We ran r2SCAN+rVV10 on the reaction O-H* + Ru(acac)2(CO)2 → O-Ru(acac)(CO)2* + Hacac (Ru(acac)2(CO)2 = bis(acetylacetonato)dicarbonylruthenium) on β-Si3N4(0001) slab carrying 6.0 OH and 6.0 NH surface groups per nm² (1.50 nm² cell) (remark: the slab has a lower form) and found that its bond distance of the new Ru-O bond in the final state is 2.00 Å.
When the reaction O-H* + Ru(EtCp)(dmpd) → O-Ru(dmpd)* + EtCpH (Ru(EtCp)(dmpd) = (2,4-dimethylpentadienyl)(ethylcyclopentadienyl)ruthenium) on non-crystalline Al2O3 with 7.2 surface OH groups per square nanometer (1.11 nm² cell) is calculated with r2SCAN+rVV10 (remark: one patch of a glass that a learned potential made; the slab has a lower form), the bond distance of the new Ru-O bond in the final state is 1.86 Å.